With r²SCAN, we obtain for trigonal Bi2Mg6O9 (space group P-3) a B0 of 31 GPa.
With r²SCAN, we obtain for tetragonal AlSbO4 (space group I4_1md) an E_form of -2.3 eV atom⁻¹.
With r²SCAN, we obtain for tetragonal K5Ba3Bi4Hf4O24 (space group P-42m) an E_form of -2.4 eV atom⁻¹.
Calculations on orthorhombic CaTa2O4 (space group Pmm2) with HSE yield a calculated band-gap energy of 2.1 eV.
Calculations on orthorhombic Cs4KCuO3 (space group Immm) with r²SCAN yield an E_form of -1.1 eV atom⁻¹.
Calculations on interstitial H in CoNi3Si8 (space group I4/mmm) with r²SCAN (remark: in a cell of 12 atoms) yield a H binding energy (one added atom) of -1.57 eV and a lattice volume expansion due to a single hydrogen interstitial of 4.2 Å^3.
With r2SCAN+rVV10, we obtain for orthorhombic CsSm2CuSe4 (space group Cmcm) an E_form of -1.8 eV atom⁻¹.
Calculations on tetragonal K2Y2Zr3Pt4Sn3Te4 (space group I-4m2) with r2SCAN+rVV10 yield a magnetization M of 0.0 Bohr magnetons per atom.